Simulation summary

| Crystal | System | Functional | r(Cr–Cl) of the scissile bond [angstrom] | MBO of the Cr–Cl bond that breaks in the reaction | r(Al–H) of the scissile bond [angstrom] | MBO of the Al–H bond that breaks in the reaction | r(Cr–H) for the bond made in the reaction [angstrom] | Mayer bond order (MBO) of the Cr–H bond created during the reaction |
|---|---|---|---|---|---|---|---|---|
| transition state of the gas-phase ligand metathesis of CrO2Cl2 with AlH(CH3)2 yielding CrH(O)2Cl and Al(CH3)2Cl | singlet path, step 1 of 2 | ωB97X-D3(BJ) | 2.16 | 0.91 | 1.60 | 0.88 | 2.88 | 0.07 |